DFT results

At the r²SCAN, for the best-conducting or the mean polarisation level, Li1 Mg2 P1 Sb1 (space group Immm, No. 71) shows a lowest plasmon resonance energy (max-conductivity or avg. polarization) of 2.17 eV.
According to Boltzmann equation in PET-MAD, on a structure that the potential relaxed and DFT didn't, Cs8Pb7SnO12 (cesium lead tin oxide) (space group R3, No. 146) (temperature: 300) has a relative coherence contribution to the lattice thermal conductivity at 300 K (BTE, machine-learned potential) of 25.79 %, a 4-phonon scattering normalised by total scattering for heat-transporting modes at 300 K (phonon Boltzmann equation, MLFF) of 9.4 %, a Λ_50 at 300 K (phonon BTE, MLIP) of 22.4 nm, a BTE-calculated a-axis lattice thermal conductivity κ_L at T = 300 K using a machine learning potential (MLP) of 0.81 W/mK, a lattice thermal conductivity κ_b at 300 K from BTE calculations with an ML potential of 0.81 W/mK and a c-axis κ_lat at 300 K from Boltzmann transport with a machine-learned force field of 0.82 W/mK.
At the r²SCAN level, Cl1 Cu3 S3 Zn1 (space group R3m, No. 160) shows a B_0 of 71 GPa.
At the HSE level, calcite-type gallium borate (temperature: 300) shows a phonon thermal conductivity along c at 300 K from Boltzmann transport calculations with the HSE06 hybrid functional of 15.86 W/mK.
At the r²SCAN+rVV10 level, Al1 P1 Si4 (space group P3m1, No. 156) shows a magnetic moment per atom of 0.00 Bohr magnetons per atom.
At the r²SCAN level, intermetallic Y3Re5In (space group P6_3/mmc, No. 194) shows a magnetic moment per atom of 0.00 Bohr magnetons per atom.
According to r²SCAN+U with the gap of HSE06, with independent particles, Ag2CuO4 (silver copper oxide) (space group P-1, No. 2) has a film k at 365 nm of 1.45 and a n (film, λ = 365 nm) of 2.74.
At the r²SCAN+rVV10 level, the (101) surface of InSn (space group P4/mmm) (remark: perhaps lowered by a distortion) shows a γ_surf of 0.47 J/m^2.
At the r²SCAN+rVV10 level, Cl1 In1 Sb2 Se4 (space group C2/m, No. 12) shows an enthalpy of formation of -0.54 eV/atom.
At the HSE level, As7 Ba11 In1 Sb2 (space group Iba2, No. 45) shows a calculated band gap of 1.39 eV.
At the r²SCAN+rVV10 level, SiS2 (silicon disulfide) (space group I4_1/acd, No. 142) shows a magnetic moment per atom of 0.00 Bohr magnetons per atom.
At the r²SCAN level, YGa2 (space group P6/mmm) shows an electron-phonon resistivity at 300 K along the direction of highest conductivity of 23.10 micro-ohm cm, a ratio of the resistivity along the least conductive direction to that along the most conductive of 2.00, a r2SCAN electron-phonon resistivity at 77 K in the Ziman approximation of 5.55 micro-ohm cm, a phonon-limited temperature coefficient of resistivity α (r2SCAN, 300 K) of 0.348 % per K, an electron transport lifetime τ_tr at 300 K (Drude model, r2SCAN) of 7.7 fs and a ħω_p (r²SCAN) of 4.78 eV.